- tetragonal HfAs2 (space group P4/nmm): HSE06 density of states N(E) averaged over approximately EF ± 0.2 eV 0.282 states/eV per atom
- orthorhombic AuAg2 (space group Cmcm): r2SCAN-L density of states N(E) averaged over approximately EF ± 0.2 eV 0.281 states/eV per atom
- MoPd2 (space group I4/mmm), on the lattice of TaPd2: optB88-vdW density of states N(E) averaged over approximately EF ± 0.2 eV 1.001 states/eV per atom, average vF 1.948 10⁵ m/s
- cubic SnNi2Ta (space group Fm-3m): rSCAN density of states N(E) averaged over approximately EF ± 0.2 eV 0.417 states/eV per atom, average vF 5.039 10⁵ m/s
- NiSe (space group R-3m), on the lattice of NiTe: HSE06 density of states N(E) averaged over approximately EF ± 0.2 eV 0.593 states/eV per atom, average vF 4.793 10⁵ m/s
- Ca2PtAu (space group Amm2): r2SCAN density of states N(E) averaged over approximately EF ± 0.2 eV 0.343 states/eV per atom, average vF 6.469 10⁵ m/s, intraband plasma frequency ωp (isotropic average) 4.532 eV, orientationally averaged ρλ figure of merit 18.60 10⁻¹⁶ Ω m²
- Hf2Cu2Si2AsP (space group P4mm): r2SCAN density of states N(E) averaged over approximately EF ± 0.2 eV 0.156 states/eV per atom
- Sc2HfCu2 (space group P-3m1), on the lattice of Sc2HfIr2: r2SCAN density of states N(E) averaged over approximately EF ± 0.2 eV 0.959 states/eV per atom, intraband plasma frequency ωp (isotropic average) 2.547 eV, ħω_p,ab 2.627 eV, Drude plasma frequency for light polarized along c 2.380 eV, orientationally averaged ρλ figure of merit 24.91 10⁻¹⁶ Ω m², out-of-plane (c-axis) ρλ product 26.73 10⁻¹⁶ Ω m²
- trigonal Ga3NPAs (space group P3m1): HLE17 density of states N(E) averaged over approximately EF ± 0.2 eV 0.076 states/eV per atom
- tetragonal SnCu2Ti (space group P4/mmm): rev-vdW-DF2 density of states N(E) averaged over approximately EF ± 0.2 eV 0.747 states/eV per atom, average vF 3.240 10⁵ m/s
- orthorhombic Au2Pd3Ti (space group Cmmm): HSE12 density of states N(E) averaged over approximately EF ± 0.2 eV 0.313 states/eV per atom
- orthorhombic MoP2 (space group Cmc2_1), under biaxial strain of -1% in the (100) plane: r2SCAN density of states N(E) averaged over approximately EF ± 0.2 eV 0.166 states/eV per atom, E_strain 3.891 meV atom⁻¹, mean in-plane stress σ∥ (positive = tensile) -4.244 GPa
- Ti2VPd (space group P42/mmc): HSE06 density of states N(E) averaged over approximately EF ± 0.2 eV 0.666 states/eV per atom
- tetragonal CuAu2Ti (space group P4/mmm): mBEEF density of states N(E) averaged over approximately EF ± 0.2 eV 0.470 states/eV per atom, average vF 5.447 10⁵ m/s, spin polarization near the Fermi level 22.00 %, maximum spin magnetic moment on a single atom 0.692 μB
- Y2Ir2Cu (space group Immm): LDA density of states N(E) averaged over approximately EF ± 0.2 eV 0.602 states/eV per atom
- cubic Ga2CuPd (space group Fm-3m): LDA density of states N(E) averaged over approximately EF ± 0.2 eV 0.215 states/eV per atom, average vF 11.55 10⁵ m/s
- tetragonal Rh2RuTi3 (space group P4/mmm): HSE06 density of states N(E) averaged over approximately EF ± 0.2 eV 0.684 states/eV per atom
- Zr2PdNi3In2 (space group P-4m2): PBEsol density of states N(E) averaged over approximately EF ± 0.2 eV 0.748 states/eV per atom, Hill shear modulus 51.44 GPa, Hill-averaged Young's modulus 139.1 GPa, C11 236.8 GPa, C12 95.91 GPa, C13 136.1 GPa
- hexagonal PtYAs (space group P6_3mc): TPSS density of states N(E) averaged over approximately EF ± 0.2 eV 0.368 states/eV per atom
- tetragonal TaTiN (space group P4/nmm): r2SCAN+rVV10+SOC density of states N(E) averaged over approximately EF ± 0.2 eV 0.416 states/eV per atom
- orthorhombic MoW4 (space group Fmmm), +2.4% [010] uniaxial strain, lateral dimensions fixed: HSE06 density of states N(E) averaged over approximately EF ± 0.2 eV 0.349 states/eV per atom, E_strain 13.52 meV atom⁻¹, uniaxial stress (tension positive) 11.36 GPa
- AuInSe2 (space group R-3m): PBEsol density of states N(E) averaged over approximately EF ± 0.2 eV 0.109 states/eV per atom
- tetragonal Al5Cu4Ru (space group P4/mmm): HSE12 density of states N(E) averaged over approximately EF ± 0.2 eV 0.171 states/eV per atom
- Pt3Al (space group Pm-3m), -0.75% uniaxial strain along [111]: LDA (VWN)+SOC density of states N(E) averaged over approximately EF ± 0.2 eV 0.647 states/eV per atom, average vF 3.529 10⁵ m/s